a shorted capacitor of wurtzite Al0.67Sc0.33N (0001) between Pt(111) electrodes, 8 cation planes thick, ordered alloy with zigzag chains of the rarer cation, fcc Pt strained to fit the film, abrupt single-domain model, with W in place of the metal of the electrode's first plane at its top interface, polarized away from the top interface; LDA on r2SCAN+rVV10 geometries (remark: not checked against measurements); ΔΦ_B,n,top relative to the unmodified interface: -1.05 eV